DFT results

At the r2SCAN meta-GGA level, GaHfTa2N2 (P63/mmc) shows a real part of the dielectric constant at a wavelength of 633 nm of 8.3 and an imaginary part of the dielectric constant at a wavelength of 633 nm of 31.